Computed values

At the GGA-PBEsol level, Rh2RuAl4 (space group R3m) (biaxial ε∥ = -1%, (0001) plane) shows a strain energy of 3.034 meV atom⁻¹ and a mean in-plane stress σ∥ (positive = tensile) of -3.426 GPa.